Simulation summary

| Formula | Method | Rh-C distance in the transition state (breaking bond) [Å] | Magnitude of the transition state's imaginary frequency (rigid slab) [cm-1] | Net Bader charge on the adsorbate in the transition state [e] | Zero-point correction to the forward barrier [eV] |
|---|---|---|---|---|---|
| reaction RhCp(CO)* → Rh(CO)* + (Cp)* on Rh(100) | rev-vdW-DF2 | 2.79 | 88 | -0.50 | -0.01 |